Computed values

Crystal & Symmetry & Functional & Result & lab value \\
\hline
Al2CaO6Th & Imm2 & HSE06 hybrid DFT & calculated minimum direct band gap 6.32 eV; volumetric mass density 6.74 g cm⁻³ & - \\
Be3NP & I212121 & r2SCAN meta-GGA & calculated minimum direct band gap 2.14 eV & - \\
CoMnSb2 & P-3m1 & r2SCAN meta-GGA & V/N 19.0 Å^3/atom & - \\
O6Sn2Zr & P42/mnm & r²SCAN+rVV10 & incompressibility 214 GPa & - \\
Cs3BAs2 & C2/c & r2SCAN meta-GGA & volumetric mass density 3.90 g cm⁻³; energy above the convex hull of competing phases -74 meV per atom; cohesive energy 2.87 eV/atom & Cs3BAs2 (phase not stated): density = 3.929 g/cm³ (monoclinic, calculated from X-ray cell) \\
As2MnNaZn & I-4m2 & r2SCAN meta-GGA & volumetric mass density 4.62 g cm⁻³; energy above the convex hull of competing phases 60 meV per atom; cohesive energy 2.75 eV/atom; density of states at the Fermi energy 0.21 per eV per atom & - \\
RbMn2O3 & C2221 & r²SCAN+U & magnetization M 0.00 Bohr magnetons per atom & - \\
BrCl6SSb & Fmm2 & r²SCAN+D4 & magnetization M 0.00 Bohr magnetons per atom & - \\
LaPBr & C2/m & r²SCAN+rVV10 & energy per unit area required to peel a layer from the bulk 14.0 meV/Å^2 & - \\
Br6Pb2Pt & P21/c & HSE06 hybrid DFT & calculated electronic band gap 2.49 eV & - \\
GdTcB4 & Cmmm & r2SCAN meta-GGA & calculated electronic band gap 0.00 eV & - \\
AgGdGe & P-62m & r2SCAN meta-GGA & volumetric mass density 8.86 g cm⁻³; cohesive energy 4.26 eV/atom & - \\
cubic O3Sc2 & Ia-3 & r2SCAN meta-GGA & formation energy from the elements -3.86 eV/atom & formation enthalpy = -1908.7 kJ/mol, or -3.9565 eV/atom (298 K) \\
LuTiO3 & Pnma & r²SCAN+rVV10 & volumetric mass density 8.13 g cm⁻³; energy above the convex hull of competing phases 20 meV per atom; cohesive energy 7.17 eV/atom & - \\
Be5Fe & F-43m & r2SCAN meta-GGA & volumetric mass density 3.33 g cm⁻³; density of states at the Fermi energy 0.555 per eV per atom & Be5Fe (phase not stated): density = 3.289 g/cm³ (X-ray density) \\
Ca5Cd4Ni & P-1 & r2SCAN meta-GGA & magnetization M 0.00 Bohr magnetons per atom & - \\